When Rb3PaSn2S6 in C2/m, No. 12 is calculated with HSE06, the computed band gap E_g is 2.07 eV.
We ran r²SCAN+U on cobalt hydroxychloride in C2/m, No. 12 and found that its dE_g/dP is -22.1 meV/GPa, its computed volumetric deformation potential of the energy gap is 1.32 eV, its computed direct-gap volume deformation potential a_V is 1.33 eV, its volume dependence of the magnetic moment, ∂ln m/∂ln V is 0.03 and its bulk modulus (K) is 59.7 GPa.
We ran r²SCAN on Zr4C3N in R-3m, No. 166 and found that its bulk modulus B_0 is 237 GPa.
We ran r²SCAN shifted to the HSE06 gap on TlCrO4F in C2/m, No. 12 and found that its direct absorption edge (α = 1 μm⁻¹) is 3.40 eV, its computed blueshift of the absorption onset from the bandgap is 0.19 eV, its direct absorption edge (α = 10 μm⁻¹) is 3.57 eV, its coefficient of direct absorption for 589 nm light is 0.00 per μm and its limiting efficiency of a 0.5-micrometre-thick solar cell based on the direct absorption spectrum is 1.6 %.
When La2Cu3Si5 in Ibam, No. 72 is calculated with r²SCAN, the La 5d contribution to N(E_F) in states per eV per La atom is 0.33, the La 4f contribution to N(E_F) in states per eV per La atom is 0.11, the Cu 3d contribution to N(E_F) in states per eV per Cu atom is 0.085 and the Si 3p contribution to N(E_F) in states per eV per Si atom is 0.23.
When NbSeCl3 in P2/c, No. 13 is calculated with r²SCAN+rVV10, the distance between nearest selenium atoms is 2.31 angstrom and the minimum niobium–chlorine bond distance d_min is 2.36 angstrom.
We ran r²SCAN on CrPd7Cu4 in C2/m and found that its formation energy per atom is -0.08 eV/atom.
We ran r²SCAN on Mn2Co in Cmcm, No. 63 and found that its volume per atom is 12.4 Å³/atom.
When Sc4MgPdZn2 in R-3m is calculated with r²SCAN, the ε_2 at 0.5 eV excluding the intraband (Drude) term is 82, the ε_2 at 0.75 eV excluding the intraband (Drude) term is 30, the ε_2 at 1 eV excluding the intraband (Drude) term is 18, the ε_2 at 1.25 eV excluding the intraband (Drude) term is 20, the ε_2 at 1.5 eV excluding the intraband (Drude) term is 17 and the ε_2 at 2 eV excluding the intraband (Drude) term is 15.
We ran r²SCAN+rVV10 on Ag3Au2Br8 in P-1, No. 2 and found that its Ag 4d contribution to N(E_F) in states per eV per Ag atom is 0.040, its Au 5d contribution to N(E_F) in states per eV per Au atom is 0.53 and its Br 4p contribution to N(E_F) in states per eV per Br atom is 0.28.
We ran r²SCAN on Ag6HfF12 in R-3 and found that its total magnetic moment per atom is 0.11 Bohr magnetons per atom.
When Ca4PdGa in C2/c, No. 15 is calculated with r²SCAN, the worst-axis resistivity scaling figure of merit ρ_0 × λ is 33.0 ×10⁻¹⁶ Ω m² and the spin polarization of the current is 2 %.
We ran r²SCAN on Sr12Zn6In in Im-3, No. 204 and found that its average Bader charge of Sr is 1.11 e, its average Bader charge of Zn is -1.59 e and its average Bader charge of In is -2.87 e.
We ran r²SCAN+rVV10 on CsAlPo2 in C2/c and found that its electron mass 8° off the ab-plane normal is 0.43 m_e, its effective mass m_n* for electrons 8° away from the a axis is 0.61 m_e and its electron effective mass along the b axis is 1.4 m_e.
When Rb2KUCl6 in C2/m, No. 12 is calculated with r²SCAN+U shifted to the HSE06 gap, the RI (long-wavelength limit) is 1.62, the ε_∞ is 2.64, the refractive index n (λ = 589 nm) is 1.66, the long-wavelength Δn is 0.008, the birefringence value (Δn) at λ = 589 nm is 0.009 and the Abbe number is 19.
We ran r²SCAN on UIr3B2 in P6/mmm, No. 191 and found that its Bader volume averaged over U sites is 18.1 Å3, its Bader volume averaged over Ir sites is 16.4 Å3 and its Bader volume averaged over B sites is 7.0 Å3.
We ran r²SCAN+U on huntite-type CeFe3(BO3)4 and found that its electron DOS mass m_de is 21 m_e, its N_C (300 K) is 2.5e+21 per cm³, its splitting between the lowest CB and the next like-spin CB is 0.00 eV, its m*_DOS,h is 27 m_e, its valence-band effective DOS at 300 K is 3.6e+21 per cm³ and its energy separation to the next valence band of the same spin is 1.82 eV.
When BaW3O9 in Pmma, No. 51 is calculated with r²SCAN+U, the 5p orbital population per Ba atom (occupied states) is 5.9, the Ba 5p-band center vs. E_F (occupied states) is -13.14 eV, the 5d orbital population per W atom (occupied states) is 3.2, the W 5d-band center vs. E_F (occupied states) is -6.20 eV, the 2p orbital population per O atom (occupied states) is 4.9 and the O 2p-band center vs. E_F (occupied states) is -5.32 eV.
When Ba4Pt3 in I-43d, No. 220 is calculated with r²SCAN, the bulk modulus B_0 is 36 GPa.
When SrInIO6 in P-31c, No. 163 is calculated with r²SCAN, the effective mass of electrons in the (001) plane is 0.47 m_e and the electron effective mass along c is 0.60 m_e.
We ran r²SCAN on Rb7Au4Br in Cm, No. 8 and found that its volume per atom is 45.1 Å³/atom.
When tavorite-type lithium iron fluorosulfate is calculated with r²SCAN+U, the Bader volume averaged over Li sites is 3.3 Å3, the Bader volume averaged over Fe sites is 9.6 Å3, the Bader volume averaged over S sites is 3.4 Å3, the Bader volume averaged over O sites is 15.2 Å3 and the Bader volume averaged over F sites is 14.1 Å3.
We ran r²SCAN+rVV10 on Cs2Tm2USe6 in C2/m (remark: 4f levels left out) and found that its computed band gap E_g is 0.84 eV.
When Ti6PdC4 in Cmcm is calculated with r²SCAN, the worst-axis resistivity scaling figure of merit ρ_0 × λ is 49.7 ×10⁻¹⁶ Ω m².